Computed values

* Sr$_2$Cu$_2$Cr$_2$TeS$_5$ (Pm), with the lattice vectors of Ba$_2$Cu$_2$Cr$_2$TeS$_5$: HSE net spin moment 0.5 μB per atom
* Al4GaN5 (I-4): PET-MAD-S 1.6 (machine-learned potential) E$_{form}$ -1.4 eV per atom
* La5Si2O12 (C2/m): r²SCAN+rVV10 E$_{form}$ -3.4 eV per atom
* TaV3Cu4 (Pmm2): r²SCAN near-Fermi-level density of states (DOS, window half-width ≈ 0.2 eV) 0.556 states/eV per atom
* Ba2FeNbO6 (P4/mmm), P4/mmm order with 67% unlike pairs: r²SCAN theoretical density 6.413 g cm⁻³, average nearest-neighbor distance 2.172 Å
* TaTi$_5$Fe$_2$ (P$\bar{4}$m2): EAM (force field) (remark: doubtful: the cell is unstable against strain in DFT) elastic modulus C$_{44}$ 21.84 GPa, Poisson's ratio (Voigt–Reuss–Hill average) 0.354, longitudinal acoustic velocity (polycrystalline average) 5.343 km/s, transverse sound velocity v$_t$ of the polycrystalline aggregate 2.537 km/s, θ$_D$^el 335.1 K
* Pb6SSeTe4 (Cm), ε_biax = -3% in the (100) plane: HSE mean atomic volume 31 A^3/atom
* Hf$_2$MnNi$_2$ (Immm): r²SCAN E$_{form}$ -0.4 eV per atom
* HgCN$_2$ (P2$_1$/c), -1.5% (001) biaxial strain: HSE theoretical min. direct gap 3.309 eV, median photon energy of the optical transitions 7.693 eV
* ilmenite-type LiNbO$_3$ (R$\bar{3}$), [1$\bar{1}$00]–[0001] shear strain: +1.8%: r²SCAN strain-induced change in total energy 0.246 meV per atom, shear stress component 0.379 GPa
* In$_2$Ga$_2$AsSb$_3$ (R$\bar{3}$m): r²SCAN length of lattice vector a 4.069 Å, lattice constant c 41.24 Å, theoretical density 6.819 g cm⁻³, average nearest-neighbor distance 2.832 Å, shortest In–neighbor distance in the first coordination shell 2.828 Å, maximum distance from In to its first-shell neighbors 3.106 Å
* FeAu$_2$In (Pmmm), +3% [100] uniaxial strain: r²SCAN net spin moment 0.0 μB per atom
* Sn$_4$Zn$_4$Te$_3$Se$_5$ (Cm): vdW-DF theoretical electronic band gap 0.0 eV
* Cr$_2$Te$_2$ClI (Pmm2): TM net spin moment 1.0 μB per atom
* CoInCu4 (Pm): MACE-MPA-0 (machine-learned potential) (remark: without LO-TO splitting) maximum zone-center phonon frequency (no LO-TO splitting) 246 cm⁻¹
* Mn$_3$Pt$_4$Ni$_4$ (Immm), -2.25% (001) biaxial strain: GGA-PBEsol (remark: not the ground state; doubtful: the cells may be in different spin or electronic states, so their differences needn't come from the stated change) net spin moment 0.8 μB per atom